rutile TaO₂ [P4₂/mnm] / r²SCAN+rVV10 / spectral width of the transparent region above the lowest plasmon frequency 0.93 eV / bandwidth of hyperbolic dispersion 1.94 eV / chroma 1 / L* 67 / CIE a* 0.00 / b* 1
ScHf₂Se₆ [P3̄1m] / r²SCAN+rVV10 / spectral width of the transparent region above the lowest plasmon frequency 0.85 eV / bandwidth of hyperbolic dispersion 0.00 eV / chroma 10 / L* 66 / CIE a* -5 / b* -8